[HSE06 ΔSCF on r²SCAN+rVV10 geometries] surface of dried amorphous SiO2, with exposed Si atoms under strain and 1.4 free OH per square nanometre, Cl atom (in Cl5Ta; bonded to Ta; Cl-Ta 2.32 Å; one of 3 alike) of reacted TaCl5 (inserted into a surface Si-O bond), coverage 0.69 per nm² (remark: its lab check passed, but had no case like this; one small patch, and a learned potential made the glass; the surface is metastable, as it has a lower form; other products may be lower): core-level Cl 2p3/2 binding energy (from the vacuum level of the adsorbate-free surface, calibrated to one measured line) = 204.49 eV